Computed values

[LDA on r2SCAN+rVV10 geometries] free-standing (112) slab of tetragonal (P42/nmc) Hf0.5Zr0.5O2 with 8 cation layers, indexed on a 3.6 × 3.6 × 5.2 Å cell, Hf and Zr in alternate planes, with 3 HCl taken up on each face per 37 Å² cell (remark: not checked against measurements; it may have no barrier to the lower form; only metastable): energy above the monoclinic bulk (space group P21/c), with HCl referenced to the free molecule at 0 K = -97.9 meV per cation